First-principles data

compound  symmetry  system  theory  remark  result
SO2  Aea2, No. 41  pressurized to 3 GPa  HSE06+D3  -  calculated band gap 3.93 eV
TaOI3  C2/m, No. 12  -  r2SCAN+D3(BJ)  doubtful  direction-averaged hole mass mh (harmonic mean) 0.859 m0